{"formula": "theta-Ni2Si", "case": "r²SCAN geometry", "xc": "PBEsol", "remark": "the lattice has imaginary phonons at 295 K in one or more functionals", "(ρ₀λ)_a, constant mean free path [×10⁻¹⁶ Ω m²]": 7.37, "c-axis ρ₀λ figure of merit in the constant-mean-free-path approximation [×10⁻¹⁶ Ω m²]": 9.89, "resistivity times electron mean free path (same λ for all states, from the directional mean of the conductivity) [×10⁻¹⁶ Ω m²]": 8.05}
{"formula": "Ca6Ag16N", "sg": "Im-3m", "case": "r²SCAN geometry", "xc": "PBEsol", "product of bulk resistivity and electron mean free path, ρ₀λ, for constant mean free path [×10⁻¹⁶ Ω m²]": 25.2}
{"formula": "SrAu3Al2", "sg": "Pnma", "case": "r2SCAN structure, axes b < c < a", "xc": "LAK", "(ρ₀λ)_a, constant mean free path [×10⁻¹⁶ Ω m²]": 26.7, "resistivity–mean free path product for transport along b, constant-λ approximation [×10⁻¹⁶ Ω m²]": 20.0, "c-axis ρ₀λ figure of merit in the constant-mean-free-path approximation [×10⁻¹⁶ Ω m²]": 22.6, "resistivity times electron mean free path (same λ for all states, from the directional mean of the conductivity) [×10⁻¹⁶ Ω m²]": 22.8}
{"formula": "B1 LaSe", "case": "r²SCAN geometry", "xc": "HSE06", "remark": "without dispersion, so weakly bound layers or chains may lie too far apart", "product of bulk resistivity and electron mean free path, ρ₀λ, for constant mean free path [×10⁻¹⁶ Ω m²]": 12.2}
{"formula": "θ-CuGa2", "case": "r²SCAN geometry", "xc": "HSE06", "(ρ₀λ)_a, constant mean free path [×10⁻¹⁶ Ω m²]": 8.95, "c-axis ρ₀λ figure of merit in the constant-mean-free-path approximation [×10⁻¹⁶ Ω m²]": 13.4, "resistivity times electron mean free path (same λ for all states, from the directional mean of the conductivity) [×10⁻¹⁶ Ω m²]": 10.1}
{"formula": "Hf3Al3C5", "sg": "P63/mmc", "case": "r²SCAN geometry", "xc": "r²SCAN", "(ρ₀λ)_a, constant mean free path [×10⁻¹⁶ Ω m²]": 22.2, "c-axis ρ₀λ figure of merit in the constant-mean-free-path approximation [×10⁻¹⁶ Ω m²]": 1460, "resistivity times electron mean free path (same λ for all states, from the directional mean of the conductivity) [×10⁻¹⁶ Ω m²]": 33.0}
{"formula": "Ca3Tl5", "sg": "Cmcm", "case": "r2SCAN structure, axes b < a < c", "xc": "PBEsol", "(ρ₀λ)_a, constant mean free path [×10⁻¹⁶ Ω m²]": 24.4, "resistivity–mean free path product for transport along b, constant-λ approximation [×10⁻¹⁶ Ω m²]": 27.6, "c-axis ρ₀λ figure of merit in the constant-mean-free-path approximation [×10⁻¹⁶ Ω m²]": 24.3, "resistivity times electron mean free path (same λ for all states, from the directional mean of the conductivity) [×10⁻¹⁶ Ω m²]": 25.4}
{"formula": "Sr3Au2", "sg": "R-3", "case": "r2SCAN structure", "xc": "r²SCAN", "(ρ₀λ)_a, constant mean free path [×10⁻¹⁶ Ω m²]": 41.0, "c-axis ρ₀λ figure of merit in the constant-mean-free-path approximation [×10⁻¹⁶ Ω m²]": 26.2, "resistivity times electron mean free path (same λ for all states, from the directional mean of the conductivity) [×10⁻¹⁶ Ω m²]": 34.5}
{"formula": "D019 ZrNi3", "case": "r²SCAN geometry", "xc": "r2SCAN + spin-orbit coupling", "(ρ₀λ)_a, constant mean free path [×10⁻¹⁶ Ω m²]": 49.8, "c-axis ρ₀λ figure of merit in the constant-mean-free-path approximation [×10⁻¹⁶ Ω m²]": 18.4, "resistivity times electron mean free path (same λ for all states, from the directional mean of the conductivity) [×10⁻¹⁶ Ω m²]": 31.8}
{"formula": "stannite-type Cu2HgSnTe4", "case": "r²SCAN geometry", "xc": "r²SCAN", "remark": "without dispersion, so weakly bound layers or chains may lie too far apart; its Fermi surface is small, so slight doping could change this greatly; it has a gap, or nearly one, in some functional, so may be no metal", "(ρ₀λ)_a, constant mean free path [×10⁻¹⁶ Ω m²]": 883, "c-axis ρ₀λ figure of merit in the constant-mean-free-path approximation [×10⁻¹⁶ Ω m²]": 953, "resistivity times electron mean free path (same λ for all states, from the directional mean of the conductivity) [×10⁻¹⁶ Ω m²]": 905}
{"formula": "Ca5Ir", "sg": "Pnma", "case": "r2SCAN-relaxed structure, c < a < b", "xc": "r²SCAN", "(ρ₀λ)_a, constant mean free path [×10⁻¹⁶ Ω m²]": 29.7, "resistivity–mean free path product for transport along b, constant-λ approximation [×10⁻¹⁶ Ω m²]": 31.5, "c-axis ρ₀λ figure of merit in the constant-mean-free-path approximation [×10⁻¹⁶ Ω m²]": 29.1, "resistivity times electron mean free path (same λ for all states, from the directional mean of the conductivity) [×10⁻¹⁶ Ω m²]": 30.1}
{"formula": "koutekite (Cu5As2)", "case": "r2SCAN-relaxed structure, c < a < b", "xc": "LAK", "(ρ₀λ)_a, constant mean free path [×10⁻¹⁶ Ω m²]": 13.9, "resistivity–mean free path product for transport along b, constant-λ approximation [×10⁻¹⁶ Ω m²]": 15.3, "c-axis ρ₀λ figure of merit in the constant-mean-free-path approximation [×10⁻¹⁶ Ω m²]": 14.5, "resistivity times electron mean free path (same λ for all states, from the directional mean of the conductivity) [×10⁻¹⁶ Ω m²]": 14.5}